GeSi2C2Sn (space group Imm2), under biaxial strain of +1.5% in the (010) plane, other dimensions fixed; PBE+SOC; density of states within about 0.2 eV of the Fermi level: 0.273 states/eV per atom
B2 MnNi (space group Pm-3m), on the lattice of MnZn; GGA-PBE; density of states within about 0.2 eV of the Fermi level: 0.760 states/eV per atom; mean Fermi velocity: 3.732 10⁵ m/s; spin polarisation near the Fermi level: -49.87 %; largest spin moment on one atom: 3.542 μB
HgPbSTe (space group Pmm2); GGA-PBEsol; density of states within about 0.2 eV of the Fermi level: 0.092 states/eV per atom
Co-Ni-Cu compound CoNi2Cu2 (space group R3m); AM05; density of states within about 0.2 eV of the Fermi level: 0.966 states/eV per atom; spin polarisation near the Fermi level: -53.08 %; largest spin moment on one atom: 1.587 μB
Mg-Pd-Au compound MgPd6Au (space group P4/mmm), +4.5% (110) biaxial strain; GGA-PBE; density of states within about 0.2 eV of the Fermi level: 1.017 states/eV per atom
hafnium nitride Hf4N3 (space group I4/mmm), uniaxial [001] strain of -0.75%; GGA-PBEsol; density of states within about 0.2 eV of the Fermi level: 0.431 states/eV per atom; energy relative to the unstrained cell: 0.975 meV/atom; uniaxial stress, positive in tension: -2.860 GPa
Si5C4Ge (space group Imm2), under biaxial strain of -2.25% in the (001) plane, other dimensions fixed; SCAN; density of states within about 0.2 eV of the Fermi level: 0.083 states/eV per atom
tantalum niobium carbide Ta3NbC4 (space group Pmm2), uniaxial [001] strain of +1.5%; WC; density of states within about 0.2 eV of the Fermi level: 0.857 states/eV per atom
lithium carbide LiC (space group F-43m); WC; density of states within about 0.2 eV of the Fermi level: 1.140 states/eV per atom; mean Fermi velocity: 3.594 10⁵ m/s
platinum nickel silicide PtNi3Si4 (space group Pm); GGA-PBE; density of states within about 0.2 eV of the Fermi level: 0.286 states/eV per atom
Nb2V2CN3 (space group Imm2), +3% uniaxial strain along [001], other dimensions held; GGA-PBE; density of states within about 0.2 eV of the Fermi level: 0.512 states/eV per atom
WHfS4 (space group P-6m2), on the lattice of WVS4; PBE+D3(BJ); density of states within about 0.2 eV of the Fermi level: 0.166 states/eV per atom
Nb2AsP (space group Imm2), +0.5% uniaxial strain along [100]; LDA (remark: doubtful); density of states within about 0.2 eV of the Fermi level: 0.185 states/eV per atom
Co-Ni compound Co5Ni (space group P2/m), +0.75% (001) biaxial strain; GGA-PBEsol; density of states within about 0.2 eV of the Fermi level: 1.108 states/eV per atom; spin polarisation near the Fermi level: -72.92 %; largest spin moment on one atom: 1.662 μB; energy relative to the unstrained cell: 1.747 meV/atom; mean in-plane stress, positive in tension: 3.756 GPa
Ir-Co compound IrCo (space group Pm), -3% (010) biaxial strain; GGA-PBE; density of states within about 0.2 eV of the Fermi level: 1.278 states/eV per atom; spin polarisation near the Fermi level: -12.81 %; largest spin moment on one atom: 1.563 μB; energy relative to the unstrained cell: 41.12 meV/atom; mean in-plane stress, positive in tension: -17.80 GPa
fcc Sn; GGA-PBEsol; density of states within about 0.2 eV of the Fermi level: 0.531 states/eV per atom; mean Fermi velocity: 15.07 10⁵ m/s
Ti2W3CN4 (space group P3m1); revPBE; density of states within about 0.2 eV of the Fermi level: 0.394 states/eV per atom
Fe-Co-Pt compound FeCo2Pt (space group P2/m); revPBE; density of states within about 0.2 eV of the Fermi level: 0.892 states/eV per atom; mean Fermi velocity: 2.996 10⁵ m/s; spin polarisation near the Fermi level: -62.43 %; largest spin moment on one atom: 2.716 μB
Ti2Sr2Sb2OF2 (space group I4/mmm), +1.5% (001) biaxial strain; GGA-PBE; density of states within about 0.2 eV of the Fermi level: 0.412 states/eV per atom; energy relative to the unstrained cell: 3.798 meV/atom; mean in-plane stress, positive in tension: 2.109 GPa
AlInNSb (space group P3m1); PBE+D4; density of states within about 0.2 eV of the Fermi level: 0.223 states/eV per atom
Fe-Ni compound Fe3Ni2 (space group P4/mmm); vdW-DF-cx; density of states within about 0.2 eV of the Fermi level: 0.693 states/eV per atom; spin polarisation near the Fermi level: -11.77 %; largest spin moment on one atom: 2.502 μB [expt.: Fe0.6Ni0.4 (alloy, Fm-3m): ordered moment = 2.44 μB (polycrystal, for Fe, 298 K, disordered, neutron scattering)]
niobium phosphide NbP (space group P63/mmc); WC; density of states within about 0.2 eV of the Fermi level: 0.424 states/eV per atom
HfAl (space group P4/mmm); rSCAN; density of states within about 0.2 eV of the Fermi level: 0.674 states/eV per atom; mean Fermi velocity: 5.409 10⁵ m/s
potassium cadmium arsenide KCd4As3 (space group R-3m); r²SCAN+D3(BJ)-ATM; density of states within about 0.2 eV of the Fermi level: 0.029 states/eV per atom